At the r²SCAN+rVV10 level, As3Ga4In3P4 (R3m) shows a hole effective mass mh* harmonically averaged over directions of 0.181 m₀.
At the LDA (VWN) level, HfS3Se5Sn3 (P3m1) shows a hole effective mass mh* harmonically averaged over directions of 0.555 m₀.
At the DFT (r2SCAN) level, Br4Cs2O2Os (C2/m) shows a hole effective mass mh* harmonically averaged over directions of 2.792 m₀.
According to DFT (r2SCAN), Sr2HgMoO6 (strontium mercury molybdenum oxide) (I4/m) (remark: doubtful) has a hole effective mass mh* harmonically averaged over directions of 2.443 m₀.
At the MVS level, F4LuS4Sc3 (I4mm) shows a hole effective mass mh* harmonically averaged over directions of 0.521 m₀.
At the WC level, AlPS2Se2 (C2) shows a hole effective mass mh* harmonically averaged over directions of 0.745 m₀.
According to DFT (PBEsol), ScCuSnS3 (scandium copper tin sulfide) (P2_1/m) has a hole effective mass mh* harmonically averaged over directions of 0.520 m₀, a Voigt–Reuss–Hill shear modulus of 22.98 GPa, an E_VRH of 59.80 GPa, a ν (Hill average) of 0.301 and a longitudinal wave velocity of the polycrystalline aggregate of 4.120 km s⁻¹.
At the PBEsol+D3(BJ) level, Li2CaTiO4 (lithium calcium titanium oxide) (I-42m) shows a hole effective mass mh* harmonically averaged over directions of 2.782 m₀, a Voigt–Reuss–Hill shear modulus of 36.17 GPa, an E_VRH of 96.22 GPa, an elastic modulus C11 of 238.6 GPa and an elastic modulus C12 of 55.43 GPa.